Compound & System & Functional & Remark & Result \\
\hline
vacancy-compensated Al-doped Pca2₁ HfO2, Al on 6.25% of cation sites and vacancies on 1.56% of O sites & (001) thin film, in-plane biaxial strain -1%, one Hf30Al2O63 quasirandom supercell, homogeneous ferroelectric switching along the polar/spacer layer-exchange path & r2SCAN+rVV10 & not checked against measurements & polarization reversal barrier 62.0 meV per formula unit; reaction energy of polarization switching, E_final − E_initial, without dopant rearrangement 27.3 meV per formula unit; ferroelectric polarization P_s along c, half of the total reversal 2P_s 48.4 μC/cm2 \\
polar orthorhombic (Pca21) ZrO2 with Gd on 3.12% of the cation sites, Sc on 3.12% of the cation sites and compensating vacancies on 1.56% of the O sites & stress-free, one quasi-random Zr30GdScO63 cell, uniform polarization reversal through the tetragonal structure & DFT-LDA & not checked against measurements & polarization reversal barrier 27.0 meV per formula unit; reaction energy of polarization switching, E_final − E_initial, without dopant rearrangement 8.1 meV per formula unit; ferroelectric polarization P_s along c, half of the total reversal 2P_s 51.5 μC/cm2 \\
Ce-doped polar orthorhombic Hf0.5Zr0.5O2 (Pca2₁) with Ce on 6.25% of cation sites & (001) thin film, in-plane biaxial strain -3%, one Hf15Zr15Ce2O64 quasirandom supercell, homogeneous ferroelectric switching along the polar/spacer layer-exchange path & DFT (PBEsol) & not checked against measurements & polarization reversal barrier 45.8 meV per formula unit; reaction energy of polarization switching, E_final − E_initial, without dopant rearrangement -0.6 meV per formula unit; ferroelectric polarization P_s along c, half of the total reversal 2P_s 60.3 μC/cm2 \\
vacancy-compensated Y-doped Pca2₁ ZrO2, Y on 6.25% of cation sites and vacancies on 1.56% of O sites & ε = 0% (biaxial), (111) film, Zr30Y2O63 SQS supercell, uniform P reversal along the tetragonal-mediated path & DFT (r2SCAN) & not checked against measurements & polarization reversal barrier 31.9 meV per formula unit; reaction energy of polarization switching, E_final − E_initial, without dopant rearrangement 14.0 meV per formula unit; ferroelectric polarization P_s along c, half of the total reversal 2P_s 46.2 μC/cm2 \\
polar orthorhombic (Pca21) ZrO2 with Lu on 6.25% of the cation sites and Nb on 6.25% of the cation sites & stress-free, one quasi-random Zr28Lu2Nb2O64 cell, uniform polarization reversal with the polar and spacer layers swapping roles & HSE06 on r2SCAN+rVV10 geometries & not checked against measurements; the band's highest image may be no saddle; may be too low, as this method's own top may lie elsewhere; another path to the same state is lower & polarization reversal barrier 34.2 meV per formula unit \\
HfO2 in space group Pca2₁ (No. 29) & film orientation (111), biaxial strain +3%, switching mode uniform, path via tetragonal & DFT (r2SCAN) & not checked against measurements; the tetragonal structure is no minimum here, so the path may pass by others & polarization reversal barrier 52.6 meV per formula unit; ferroelectric polarization P_s along c, half of the total reversal 2P_s 41.3 μC/cm2 \\
Ti-doped polar orthorhombic HfO2 (Pca2₁) with Ti on 6.25% of cation sites & (111) epitaxial film, biaxial strain of 0%, alloy modelled by one Hf30Ti2O64 SQS, spatially uniform switching by oxygen transit through the metal planes, via Pbcm & DFT (r2SCAN) & not checked against measurements & polarization reversal barrier 168.7 meV per formula unit; reaction energy of polarization switching, E_final − E_initial, without dopant rearrangement 0.1 meV per formula unit; ferroelectric polarization P_s along c, half of the total reversal 2P_s 70.7 μC/cm2 \\
Ca,Nb-codoped polar orthorhombic Hf0.5Zr0.5O2 (Pca2₁) with 6.25% Ca and 12.5% Nb on the cation sites & zero stress, single Hf13Zr13Nb4Ca2O64 SQS, homogeneous polarization switching via the tetragonal phase & HSE06 on r2SCAN+rVV10 geometries & not checked against measurements; the tetragonal structure is no minimum here, so the path may pass by others & polarization reversal barrier 43.2 meV per formula unit \\